We ran HSE06 on a neutral missing rhodium atom (VRh) in Sr$_{3}$RhN$_{3}$ [P6$_{3}$/m] (calculated in a cell of 28 atoms) and found that its DOS within ~0.4 eV of E$_{F}$ is 0.501 states/eV per atom.
We ran r2SCAN on VSn$_{2}$PtS$_{7}$Te [Cm] and found that its DOS within ~0.4 eV of E$_{F}$ is 0.349 states/eV per atom, its spin polarization ratio near the Fermi energy is 42.49 %, its largest on-site spin moment is 1.631 μ_B and its energy relative to the composition-weighted average of Sn$_{3}$PtS$_{7}$Te and V$_{3}$PtS$_{7}$Te in their R3m forms is 37.53 meV per atom.
We ran PBEsol on a magnesium substitutional on indium (MgIn) in La$_{3}$RuIn [R3c] (1 out of 6) and found that its DOS within ~0.4 eV of E$_{F}$ is 0.887 states/eV per atom.
We ran PBEsol on a neutral Pd interstitial in Pd7GaAs2 [I4/mmm] (30-atom cell) and found that its DOS within ~0.4 eV of E$_{F}$ is 0.375 states/eV per atom.
We ran MS2 on Zn$_{4}$Al$_{3}$ [P6$_{3}$/m] and found that its DOS within ~0.4 eV of E$_{F}$ is 0.353 states/eV per atom.
When a neutral aluminum antisite on the phosphorus site (AlP) (site 2 of 5) in AlB$_{6}$P$_{5}$As$_{2}$ [Cm] (calculated in a cell of 42 atoms) is calculated with r2SCAN, the DOS within ~0.4 eV of E$_{F}$ is 0.085 states/eV per atom.
We ran WC on ZrTa$_{4}$Nb$_{3}$N$_{8}$ [P3m1] (remark: doubtful) and found that its DOS within ~0.4 eV of E$_{F}$ is 0.255 states/eV per atom.
We ran r2SCAN on a copper substitutional on nickel (CuNi) (site 1 of 3) in CoNi$_{7}$ [P$\bar{6}$m2] (1 out of 21) and found that its DOS within ~0.4 eV of E$_{F}$ is 1.257 states/eV per atom, its spin polarization ratio near the Fermi energy is -77.49 %, its M$_{tot}$ per cell is 20.13 μ_B and its largest on-site spin moment is 2.060 μ_B.